clean p(2×2)-reconstructed Si<sub>0.5</sub>Ge<sub>0.5</sub>(100) surface with asymmetric dimers, surface Si atom (bonded to Si and 2 Ge, and to C of the adsorbate; 0.5 Å below the adsorbate-free surface's top heavy atom) beside intact adsorbed C2H4, surface coverage 0.82 nm⁻² by r²SCAN+rVV10 (remark: one random arrangement of the alloy) => d_Si-Si 2.36 Å, minimum bond distance r<sub>min</sub>(Si–Ge) 2.40 Å, maximum bond distance r<sub>max</sub>(Si–Ge) 2.41 Å, Si(surface)-C(adsorbate) bond distance 1.94 Å